r²SCAN ΔSCF on r²SCAN+rVV10 geometries gives a C atom (in C8H20MoN3; bonded to N and 3 C; one of 2 alike) of the adsorbed product of the step O-Mo(NtBu)2(NMe2)* + NH3 → O-Mo(NtBu)2(NH2)* + HNMe2 (earlier: Mo(NtBu)2(NMe2)2 binds at O-H and loses NMe2 as HNMe2) on (101) face of alpha-cristobalite SiO2 carrying 4.9 hydroxyls per square nanometre as single silanols (surface coverage 0.61 nm⁻²) (remark: its lab check passed, but had no case like this; the product may have lower forms) a core-level C 1s binding energy (from the vacuum level of the adsorbate-free surface, calibrated to one measured line) of 291.46 eV.